First-principles data

trigonal CdZnTe2 in P3m1, No. 156
functional: BLYP
hole mass (harmonic mean over directions): 0.112 m_e

tetragonal Pb2ScTaO6 in P4/mmm, No. 123
functional: LDA
remark: doubtful
hole mass (harmonic mean over directions): 0.466 m_e

defect chalcopyrite ZnAl2Se4, uniaxially strained by -1% along [001]
functional: LDA
remark: doubtful
hole mass (harmonic mean over directions): 0.398 m_e

pyrargyrite Ag3SbS3
functional: PBEsol
hole mass (harmonic mean over directions): 0.422 m_e